Calculated properties

Compound, Method, Remark, "Surface reaction energy ΔE, each adsorbate in its own cell [eV]"
CC(O)CCO* dissociation to 2 CCO* on Mo(321), rev-vdW-DF2, not checked against measurements, -0.33
the reaction SiH4* + Br* → SiH3* + HBr* on W(110), optB88-vdW//rev-vdW-DF2, not checked against measurements, 2.09